DFT results

Within HSEsol, CaCu2SiSe4 (space group I-42m) is found to have a lowest optical phonon frequency at Γ (imaginary shown as negative) of 38.36 cm-1. Cd2MgTe3 (space group Imm2) was studied in PBEsol, where its lowest optical phonon frequency at Γ (imaginary shown as negative) equals 35.95 cm-1, its mean phonon thermal conductivity κ_ph at a temperature of 300 K equals 4.533 W m⁻¹ K⁻¹ and its mean κ_lat of the monoisotopic crystal at T = 300 K equals 4.606 W m⁻¹ K⁻¹. Within PBEsol, B2 PdAl (space group Pm-3m) (shear strain of +1.12% between the [110] and [001] directions) is found to have a lowest optical phonon frequency at Γ (imaginary shown as negative) of 230.5 cm-1. KLaS2 (space group R-3m) (+1.5% strain applied along the [1-100] axis) was studied in PBEsol+D3, where its lowest optical phonon frequency at Γ (imaginary shown as negative) equals 97.59 cm-1.